Simulation summary

[WC] hexagonal ZrCo6Si6 in P6/mmm, (10-11) surface, film 11.0 angstroms in thickness: computed band-gap energy = 0.00 eV
[rVV10] monoclinic Sn2TiS4TeSe in Cm: incompressibility = 31 GPa
[r2SCAN] monoclinic Ta8Nb3 in C2/m, (001) surface, film 10.9 angstroms in thickness: DOS within ~0.2 eV of E_F = 1.210 states/eV per atom
[r2SCAN] rhombohedral Sc4AgCu2Zn in R-3m, neutral Zn vacancy defect, 32-atom supercell, referenced to the pure elements: ΔE_f = 1.50 eV
[r2SCAN] orthorhombic CuPSe in Pnma: E_f = -0.19 eV/atom
[PBEsol] tetragonal Cs2HgF4 in I4/mmm: E_f = -2.21 eV/atom
[r2SCAN] tetragonal Ti2NbIn in P4/mmm, neutral Ti vacancy defect, 32-atom supercell, referenced to the pure elements: ΔE_f = 2.58 eV
[HSE06+D3(BJ)] monoclinic TiZrSeO5 in Pm: magnetic moment = 0.00 μB per atom
[HSE06] trigonal Nb5Mo4 in P-3m1: computed band-gap energy = 0.00 eV
[B3LYP] orthorhombic SnPbGe4Si10 in Amm2: computed band-gap energy = 1.56 eV
[r2SCAN] cubic TaMo15 in Pm-3m, neutral antisite Ta on the Mo sublattice (site 1 of 4), supercell of 32 atoms, under tantalum-rich conditions: ΔE_f = -0.59 eV
[r2SCAN+SOC] rhombohedral NiAu3As8 in R-3, neutral Au vacancy defect, 24-atom supercell, referenced to the pure elements (remark: doubtful: it includes the strain energy of another functional's geometry): ΔE_f = 1.67 eV
[r2SCAN] orthorhombic CsH2I in Pmmn: a-axis length = 5.499 Å, b lattice parameter = 5.688 Å, unit-cell parameter c = 8.088 Å, mass density = 3.437 g/cm^3, average nearest-neighbour interatomic distance = 1.979 Å, smallest interatomic separation = 0.746 Å
[PBEsol] MgCd4S5 in R3m, (11-20) surface, 4.1 Å film: computed smallest direct gap = 2.283 eV
[LDA] tetragonal Ca5Ag in P4/mmm, (110) surface, film 8.0 angstroms in thickness: DOS within ~0.2 eV of E_F = 0.949 states/eV per atom
[HSE06] CaIr4Si2 in P42/mnm, (001) surface, 3.8 Å film: computed band-gap energy = 0.00 eV
[HSE06] orthorhombic K2Ag2GeSe4 in Fddd, (010) surface, film 10.2 angstroms in thickness: ionization energy = 5.73 eV
[MACE-MPA-0 (machine-learned potential)] hexagonal ScCu3Ga2 in P63/mmc, (10-10) surface, film 7.2 angstroms in thickness: specific surface energy = 1.24 J m⁻²
[PBEsol] Ca2SnO4 in Pbam, As substituting for O (4-fold site), 1 in 16: ΔE_sub = 6.41 eV
[r2SCAN] monoclinic Zr8N7 in C2/m: a-axis length = 11.25 Å, b lattice parameter = 6.499 Å, unit-cell parameter c = 5.617 Å
[LDA] Co2Al2Ge in P-3m1, neutral Co interstitial, 30-atom cell: DOS within ~0.4 eV of E_F = 0.538 states/eV per atom
[WC] monoclinic CoPd3Si4 in Pm, Au substitutional on Co, on 1 of 4 sublattice sites (remark: doubtful: it includes the strain energy of another functional's geometry): ΔE_sub = 1.49 eV
[PBEsol] trigonal In8P4As3Sb in P3m1, neutral antisite In on the As sublattice (site 1 of 3), 48-atom supercell, referenced to the pure elements (remark: doubtful): ΔE_f = 2.00 eV
[LDA] hexagonal IrCo in P-6m2, (11-20) surface, film 4.0 angstroms in thickness (remark: doubtful: it includes the strain energy of another functional's geometry): specific surface energy = 3.23 J m⁻²